HSE06 on r2SCAN geometries run on amorphous InGaZnO4 of low density (5.53 g/cm³), O atom (bonded to 1 In, 1 Ga and 1 Zn; 3.25 Å from the defect) at interstitial H (charge +1; as a hydroxyl; nearest metals Zn at 2.5 Å, Ga at 2.7 Å, In at 2.8 Å, Zn at 2.9 Å and Zn at 3.0 Å) (remark: such values missed their lab check; a learned potential made the glass; the sign means little, as η is near 1) finished: C_Q(¹⁷O) = 4.72 MHz